Relaxed structures from a DFT study of these cases, among others:
- a bilayer of GaSe-type Ga2SSe (S-Ga-Ga-Se from the bottom) on GaSe-type Ga2SSe (Se-Ga-Ga-S from the bottom) in AbbA BaaB stacking; sites lettered from the bottom, anions in capitals
- a bilayer of GaSe-type Ga2SSe (S-Ga-Ga-Se from the bottom) on GaSe-type Ga2SSe (Se-Ga-Ga-S from the bottom) in AbbA CbbC stacking; sites lettered from the bottom, anions in capitals
- a bilayer of GaSe-type Ga2SSe (S-Ga-Ga-Se from the bottom) on GaSe-type Ga2SSe (Se-Ga-Ga-S from the bottom) midway between AbbA BaaB and AbbA CbbC stacking; sites lettered from the bottom, anions in capitals
- a bilayer of GaSe-type Ga2SSe (S-Ga-Ga-Se from the bottom) on GaSe-type Ga2SSe (Se-Ga-Ga-S from the bottom) in AbbA AccA stacking; sites lettered from the bottom, anions in capitals
- a bilayer of GaSe-type Ga2SSe (S-Ga-Ga-Se from the bottom) on GaSe-type Ga2SSe (Se-Ga-Ga-S from the bottom) sliding from AbbA BaaB to AbbA CbbC stacking; sites lettered from the bottom, anions in capitals
- a bilayer of GaSe-type Ga2SSe (S-Ga-Ga-Se from the bottom) on GaSe-type Ga2SSe (Se-Ga-Ga-S from the bottom) with its upper layer shifted 1/6 of the cell's long diagonal from AbbA AccA stacking; sites lettered from the bottom, anions in capitals
- a bilayer of GaSe-type Ga2SSe (S-Ga-Ga-Se from the bottom) on GaSe-type Ga2SSe (Se-Ga-Ga-S from the bottom) with its upper layer shifted 5/12 of the cell's long diagonal from AbbA AccA stacking; sites lettered from the bottom, anions in capitals
- a bilayer of GaSe-type Ga2SSe (S-Ga-Ga-Se from the bottom) on GaSe-type Ga2SSe (Se-Ga-Ga-S from the bottom) with its upper layer shifted 7/12 of the cell's long diagonal from AbbA AccA stacking; sites lettered from the bottom, anions in capitals

They can include metastable forms, forms that only their symmetry keeps from distorting, and reference structures, such as a clean host or a free molecule. Many lattices were held, and may come from another functional.

A free-standing sheet (4 Ga, 2 S and 2 Se atoms), relaxed in r2SCAN+rVV10:
8
Lattice="3.1732 -1.8321 0 3.1732 1.8321 0 0 0 27" pbc="T T F"
Se 0 0 6.91
Ga 2.115 0 8.111
Ga 2.115 0 10.546
S 0 0 11.582
S 0 0 15.418
Ga 4.231 0 16.454
Ga 4.231 0 18.889
Se 0 0 20.09

A free-standing sheet (4 Ga, 2 S and 2 Se atoms), relaxed in r2SCAN+rVV10 with the layers' lateral shift held:
8
Lattice="3.1732 -1.8321 0 3.1732 1.8321 0 0 0 27" pbc="T T F"
Se 0.013 0 7.054
Ga 2.128 0 8.255
Ga 2.105 0 10.69
S 6.332 0 11.725
S 1.072 0 15.275
Ga 5.3 0 16.31
Ga 5.276 0 18.745
Se 1.045 0 19.946

A free-standing sheet (4 Ga, 2 S and 2 Se atoms), relaxed in r2SCAN+rVV10:
8
Lattice="3.1732 -1.8321 0 3.1732 1.8321 0 0 0 27" pbc="T T F"
Se 0 0 7.235
Ga 2.115 0 8.436
Ga 2.115 0 10.871
S 0 0 11.905
S 2.115 0 15.095
Ga 0 0 16.129
Ga 0 0 18.564
Se 2.115 0 19.765

A free-standing sheet (4 Ga, 2 S and 2 Se atoms), relaxed in r2SCAN+rVV10 with the layers' lateral shift held:
8
Lattice="3.1732 -1.8321 0 3.1732 1.8321 0 0 0 27" pbc="T T F"
Se 6.34 0 7.204
Ga 2.109 0 8.405
Ga 2.122 0 10.84
S 0.006 0 11.874
S 2.638 0 15.126
Ga 0.523 0 16.16
Ga 0.535 0 18.595
Se 2.65 0 19.796

A free-standing sheet (4 Ga, 2 S and 2 Se atoms), relaxed in r2SCAN+rVV10 with the layers' lateral shift held:
8
Lattice="3.1732 -1.8321 0 3.1732 1.8321 0 0 0 27" pbc="T T F"
Se 6.344 0 7.189
Ga 2.113 0 8.391
Ga 2.119 0 10.825
S 0.001 0 11.86
S 3.172 0 15.14
Ga 1.054 0 16.175
Ga 1.06 0 18.609
Se 3.175 0 19.811

A free-standing sheet (4 Ga, 2 S and 2 Se atoms), relaxed in r2SCAN+rVV10 with the layers' lateral shift held:
8
Lattice="3.1732 -1.8321 0 3.1732 1.8321 0 0 0 27" pbc="T T F"
Se 0.004 0 7.224
Ga 2.12 0 8.425
Ga 2.113 0 10.859
S 6.341 0 11.894
S 3.708 0 15.106
Ga 1.589 0 16.141
Ga 1.583 0 18.575
Se 3.698 0 19.776

A free-standing sheet (4 Ga, 2 S and 2 Se atoms), relaxed in r2SCAN+rVV10:
8
Lattice="3.1732 -1.8321 0 3.1732 1.8321 0 0 0 27" pbc="T T F"
Se 0 0 7.262
Ga 2.115 0 8.463
Ga 2.115 0 10.898
S 0 0 11.932
S 4.231 0 15.068
Ga 2.115 0 16.102
Ga 2.115 0 18.537
Se 4.231 0 19.738

A free-standing sheet (4 Ga, 2 S and 2 Se atoms), relaxed in r2SCAN+rVV10 with the layers' lateral shift held:
8
Lattice="3.1732 -1.8321 0 3.1732 1.8321 0 0 0 27" pbc="T T F"
Se 6.335 0 7.055
Ga 2.104 0 8.256
Ga 2.125 0 10.691
S 0.014 0 11.726
S 5.274 0 15.274
Ga 3.164 0 16.309
Ga 3.185 0 18.744
Se 5.3 0 19.945

A free-standing sheet (4 Ga, 2 S and 2 Se atoms), relaxed in rev-vdW-DF2:
8
Lattice="3.1979 -1.8463 0 3.1979 1.8463 0 0 0 27" pbc="T T F"
Se 0 0 6.898
Ga 2.132 0 8.12
Ga 2.132 0 10.572
S 0 0 11.624
S 0 0 15.376
Ga 4.264 0 16.428
Ga 4.264 0 18.88
Se 0 0 20.102

A free-standing sheet (4 Ga, 2 S and 2 Se atoms), relaxed in rev-vdW-DF2 with the layers' lateral shift held:
8
Lattice="3.1979 -1.8463 0 3.1979 1.8463 0 0 0 27" pbc="T T F"
Se 0.012 0 7.033
Ga 2.144 0 8.255
Ga 2.122 0 10.706
S 6.382 0 11.758
S 1.08 0 15.242
Ga 5.34 0 16.294
Ga 5.318 0 18.745
Se 1.054 0 19.967

A free-standing sheet (4 Ga, 2 S and 2 Se atoms), relaxed in rev-vdW-DF2:
8
Lattice="3.1979 -1.8463 0 3.1979 1.8463 0 0 0 27" pbc="T T F"
Se 0 0 7.205
Ga 2.132 0 8.428
Ga 2.132 0 10.88
S 0 0 11.931
S 2.132 0 15.069
Ga 0 0 16.12
Ga 0 0 18.572
Se 2.132 0 19.795

A free-standing sheet (4 Ga, 2 S and 2 Se atoms), relaxed in rev-vdW-DF2 with the layers' lateral shift held:
8
Lattice="3.1979 -1.8463 0 3.1979 1.8463 0 0 0 27" pbc="T T F"
Se 6.389 0 7.182
Ga 2.125 0 8.404
Ga 2.138 0 10.856
S 0.006 0 11.908
S 2.658 0 15.092
Ga 0.526 0 16.144
Ga 0.539 0 18.596
Se 2.671 0 19.818

A free-standing sheet (4 Ga, 2 S and 2 Se atoms), relaxed in rev-vdW-DF2 with the layers' lateral shift held:
8
Lattice="3.1979 -1.8463 0 3.1979 1.8463 0 0 0 27" pbc="T T F"
Se 6.395 0 7.165
Ga 2.131 0 8.387
Ga 2.134 0 10.839
S 0 0 11.891
S 3.198 0 15.109
Ga 1.063 0 16.161
Ga 1.067 0 18.613
Se 3.199 0 19.835

A free-standing sheet (4 Ga, 2 S and 2 Se atoms), relaxed in rev-vdW-DF2 with the layers' lateral shift held:
8
Lattice="3.1979 -1.8463 0 3.1979 1.8463 0 0 0 27" pbc="T T F"
Se 0.005 0 7.205
Ga 2.136 0 8.427
Ga 2.13 0 10.879
S 6.389 0 11.931
S 3.738 0 15.069
Ga 1.601 0 16.121
Ga 1.595 0 18.573
Se 3.726 0 19.795

A free-standing sheet (4 Ga, 2 S and 2 Se atoms), relaxed in rev-vdW-DF2:
8
Lattice="3.1979 -1.8463 0 3.1979 1.8463 0 0 0 27" pbc="T T F"
Se 0 0 7.252
Ga 2.132 0 8.474
Ga 2.132 0 10.925
S 0 0 11.977
S 4.264 0 15.023
Ga 2.132 0 16.075
Ga 2.132 0 18.526
Se 4.264 0 19.748

A free-standing sheet (4 Ga, 2 S and 2 Se atoms), relaxed in rev-vdW-DF2 with the layers' lateral shift held:
8
Lattice="3.1979 -1.8463 0 3.1979 1.8463 0 0 0 27" pbc="T T F"
Se 6.385 0 7.036
Ga 2.121 0 8.258
Ga 2.14 0 10.71
S 0.014 0 11.762
S 5.316 0 15.238
Ga 3.19 0 16.29
Ga 3.209 0 18.742
Se 5.341 0 19.964

A free-standing sheet (4 Ga, 2 S and 2 Se atoms), relaxed in optB86b-vdW:
8
Lattice="3.1901 -1.8418 0 3.1901 1.8418 0 0 0 27" pbc="T T F"
Se 0 0 6.901
Ga 2.127 0 8.126
Ga 2.127 0 10.573
S 0 0 11.629
S 0 0 15.371
Ga 4.254 0 16.427
Ga 4.254 0 18.874
Se 0 0 20.099

A free-standing sheet (4 Ga, 2 S and 2 Se atoms), relaxed in optB86b-vdW with the layers' lateral shift held:
8
Lattice="3.1901 -1.8418 0 3.1901 1.8418 0 0 0 27" pbc="T T F"
Se 0.014 0 7.037
Ga 2.14 0 8.262
Ga 2.115 0 10.709
S 6.365 0 11.764
S 1.079 0 15.236
Ga 5.329 0 16.291
Ga 5.303 0 18.738
Se 1.049 0 19.963

A free-standing sheet (4 Ga, 2 S and 2 Se atoms), relaxed in optB86b-vdW:
8
Lattice="3.1901 -1.8418 0 3.1901 1.8418 0 0 0 27" pbc="T T F"
Se 0 0 7.206
Ga 2.127 0 8.431
Ga 2.127 0 10.879
S 0 0 11.933
S 2.127 0 15.067
Ga 0 0 16.121
Ga 0 0 18.569
Se 2.127 0 19.794

A free-standing sheet (4 Ga, 2 S and 2 Se atoms), relaxed in optB86b-vdW with the layers' lateral shift held:
8
Lattice="3.1901 -1.8418 0 3.1901 1.8418 0 0 0 27" pbc="T T F"
Se 6.374 0 7.182
Ga 2.12 0 8.407
Ga 2.133 0 10.854
S 0.007 0 11.908
S 2.652 0 15.092
Ga 0.525 0 16.146
Ga 0.538 0 18.593
Se 2.665 0 19.818

A free-standing sheet (4 Ga, 2 S and 2 Se atoms), relaxed in optB86b-vdW with the layers' lateral shift held:
8
Lattice="3.1901 -1.8418 0 3.1901 1.8418 0 0 0 27" pbc="T T F"
Se 6.379 0 7.167
Ga 2.126 0 8.392
Ga 2.129 0 10.839
S 0 0 11.894
S 3.19 0 15.106
Ga 1.061 0 16.161
Ga 1.065 0 18.608
Se 3.191 0 19.833

A free-standing sheet (4 Ga, 2 S and 2 Se atoms), relaxed in optB86b-vdW with the layers' lateral shift held:
8
Lattice="3.1901 -1.8418 0 3.1901 1.8418 0 0 0 27" pbc="T T F"
Se 0.005 0 7.203
Ga 2.132 0 8.428
Ga 2.124 0 10.876
S 6.373 0 11.93
S 3.729 0 15.07
Ga 1.598 0 16.124
Ga 1.59 0 18.572
Se 3.717 0 19.797

A free-standing sheet (4 Ga, 2 S and 2 Se atoms), relaxed in optB86b-vdW:
8
Lattice="3.1901 -1.8418 0 3.1901 1.8418 0 0 0 27" pbc="T T F"
Se 0 0 7.248
Ga 2.127 0 8.473
Ga 2.127 0 10.92
S 0 0 11.974
S 4.254 0 15.026
Ga 2.127 0 16.08
Ga 2.127 0 18.527
Se 4.254 0 19.752

A free-standing sheet (4 Ga, 2 S and 2 Se atoms), relaxed in optB86b-vdW with the layers' lateral shift held:
8
Lattice="3.1901 -1.8418 0 3.1901 1.8418 0 0 0 27" pbc="T T F"
Se 6.368 0 7.038
Ga 2.115 0 8.263
Ga 2.136 0 10.711
S 0.015 0 11.765
S 5.302 0 15.235
Ga 3.181 0 16.289
Ga 3.202 0 18.737
Se 5.329 0 19.962

A free-standing sheet (4 Ga, 2 S and 2 Se atoms), relaxed in LDA:
8
Lattice="3.1352 -1.8101 0 3.1352 1.8101 0 0 0 27" pbc="T T F"
Se 0 0 6.979
Ga 2.09 0 8.186
Ga 2.09 0 10.592
S 0 0 11.634
S 0 0 15.366
Ga 4.18 0 16.408
Ga 4.18 0 18.814
Se 0 0 20.021

A free-standing sheet (4 Ga, 2 S and 2 Se atoms), relaxed in LDA with the layers' lateral shift held:
8
Lattice="3.1352 -1.8101 0 3.1352 1.8101 0 0 0 27" pbc="T T F"
Se 0.009 0 7.123
Ga 2.099 0 8.33
Ga 2.083 0 10.736
S 6.261 0 11.778
S 1.055 0 15.222
Ga 5.233 0 16.264
Ga 5.217 0 18.67
Se 1.036 0 19.877

A free-standing sheet (4 Ga, 2 S and 2 Se atoms), relaxed in LDA:
8
Lattice="3.1352 -1.8101 0 3.1352 1.8101 0 0 0 27" pbc="T T F"
Se 0 0 7.329
Ga 2.09 0 8.536
Ga 2.09 0 10.943
S 0 0 11.985
S 2.09 0 15.015
Ga 0 0 16.057
Ga 0 0 18.464
Se 2.09 0 19.671

A free-standing sheet (4 Ga, 2 S and 2 Se atoms), relaxed in LDA with the layers' lateral shift held:
8
Lattice="3.1352 -1.8101 0 3.1352 1.8101 0 0 0 27" pbc="T T F"
Se 6.264 0 7.303
Ga 2.084 0 8.51
Ga 2.096 0 10.916
S 0.006 0 11.958
S 2.607 0 15.042
Ga 0.517 0 16.084
Ga 0.528 0 18.49
Se 2.619 0 19.697

A free-standing sheet (4 Ga, 2 S and 2 Se atoms), relaxed in LDA with the layers' lateral shift held:
8
Lattice="3.1352 -1.8101 0 3.1352 1.8101 0 0 0 27" pbc="T T F"
Se 6.268 0 7.279
Ga 2.088 0 8.486
Ga 2.093 0 10.893
S 0.001 0 11.935
S 3.134 0 15.065
Ga 1.042 0 16.107
Ga 1.047 0 18.514
Se 3.137 0 19.721

A free-standing sheet (4 Ga, 2 S and 2 Se atoms), relaxed in LDA with the layers' lateral shift held:
8
Lattice="3.1352 -1.8101 0 3.1352 1.8101 0 0 0 27" pbc="T T F"
Se 0.005 0 7.33
Ga 2.095 0 8.537
Ga 2.087 0 10.943
S 6.264 0 11.985
S 3.664 0 15.015
Ga 1.57 0 16.057
Ga 1.563 0 18.463
Se 3.653 0 19.67

A free-standing sheet (4 Ga, 2 S and 2 Se atoms), relaxed in LDA:
8
Lattice="3.1352 -1.8101 0 3.1352 1.8101 0 0 0 27" pbc="T T F"
Se 0 0 7.386
Ga 2.09 0 8.593
Ga 2.09 0 11
S 0 0 12.041
S 4.18 0 14.959
Ga 2.09 0 16
Ga 2.09 0 18.407
Se 4.18 0 19.614

A free-standing sheet (4 Ga, 2 S and 2 Se atoms), relaxed in LDA with the layers' lateral shift held:
8
Lattice="3.1352 -1.8101 0 3.1352 1.8101 0 0 0 27" pbc="T T F"
Se 6.263 0 7.122
Ga 2.083 0 8.329
Ga 2.095 0 10.735
S 0.009 0 11.778
S 5.217 0 15.222
Ga 3.13 0 16.265
Ga 3.142 0 18.671
Se 5.232 0 19.878

A free-standing sheet (4 Ga, 2 S and 2 Se atoms), relaxed in r2SCAN+rVV10 with the layers' lateral shift held:
8
Lattice="3.1732 -1.8321 0 3.1732 1.8321 0 0 0 27" pbc="T T F"
Se 3.172 1.82 7.131
Ga 2.114 -0.012 8.333
Ga 2.118 0.01 10.767
S 3.174 -1.818 11.802
S 3.173 0.444 15.198
Ga 1.055 0.448 16.233
Ga 1.059 0.47 18.667
Se 3.175 0.47 19.869
